| compound | space group | case | functional | remark | result |
|---|---|---|---|---|---|
| O6 Pb1 Sr1 Ti2 | I-42m | +2.25% biaxial strain in the (110) plane | DFT-PBE | - | lattice strain perpendicular to the (110) planes -1.481 % |
| BaPbHf2O6 | P4/mmm | - | SevenNet-0 (machine-learned potential) | - | formation energy per atom -3.00 eV atom⁻¹ |
| In8TeSSe6 | Cm | +1.6% biaxial strain in the (100) plane | r2SCAN+D3(BJ) | - | d_max from In to its first coordination shell 2.815 Å |
| Ca1 F4 Mn1 | I4/mcm | - | DFT-PBE | - | volume 13.4 Å^3/atom |
| ordered ZnTe0.75S0.25 | Cm | - | Stillinger-Weber (force field) | - | isotropic shear modulus μ (Hill approximation) 28.59 GPa; Young's modulus (Voigt–Reuss–Hill average) 76.27 GPa; Hill-averaged Poisson ratio 0.334; longitudinal wave velocity of the polycrystalline aggregate 4.617 km s⁻¹; polycrystalline transverse sound velocity 2.305 km s⁻¹; elastic-constant Debye temperature TD 259.6 K |
| CoCuSn2 | Pnnm | - | WC | - | electronic DOS in a window of about ±0.2 eV centered on the Fermi energy 0.587 states/eV per atom |
| Be1 Bi1 Li1 | P6_3/mmc | - | HSE06@PBE | - | calculated band gap 1.29 eV |
| LaAgO3 | R-3c | started as R-3c | LAK | doubtful: it includes the strain energy of another functional's geometry | formation energy per atom -1.96 eV atom⁻¹ |
| O6 Pb2 Sn1 Ti1 | I4/m | - | MACE-MPA-0 (machine-learned potential) | - | lowest zone-center optical phonon frequency (negative if imaginary) -67.67 cm-1 |
| ordered ZrGe0.5Si0.5O4 | I-4 | -3% biaxial strain in the (001) plane, other dimensions held | DFT-PBEsol | - | avg. NN distance rNN 1.755 Å; shortest O nearest-neighbour distance 1.638 Å; d_max from O to its first coordination shell 1.739 Å |
| CaPbZr2O6 | Pmm2 | - | PBE0@PBE | - | calculated band gap 5.38 eV |
| Ge1 Si2 Ti2 Zr1 | Cmmm | at 10 GPa | DFT (LDA) | - | electronic DOS in a window of about ±0.2 eV centered on the Fermi energy 0.520 states/eV per atom |